First-principles data

ZnS in F-43m, cubic, γ-line for a rigid shift of 1/6[11-2] on the (111) plane, in the glide set, with 10×10²⁰ free electrons per cm³ | HSE06 on r²SCAN geometries (remark: not checked against measurements) | unstable stacking fault energy (relaxed only along the normal): 744 mJ/m² | fault energy after the whole slip (relaxed only along the normal): 21.8 mJ/m²
NiGa in Pm-3m, slip by [001] on (110) | LDA on r²SCAN geometries (remark: not checked against measurements) | unstable stacking fault energy (also relaxed sideways): 375 mJ/m²
Ag in Fm-3m, cubic, γ-line for a rigid shift of 1/6[11-2] on the (111) plane, beside an intrinsic fault, as in twinning | DFT (r2SCAN) (remark: not checked against measurements) | unstable stacking fault energy (relaxed only along the normal, relative to the perfect crystal): 112 mJ/m² | fraction of the slip at the energy's maximum (relaxed only along the normal): 0.5 | greatest restoring stress (relaxed only along the normal): 1.76 GPa | fault energy after the whole slip (relaxed only along the normal, relative to the perfect crystal): 21.5 mJ/m²
Cu in Fm-3m, slip by 1/2[1-10] on (111) | RPBE on r²SCAN geometries (remark: not checked against measurements) | unstable stacking fault energy (also relaxed sideways): 153 mJ/m²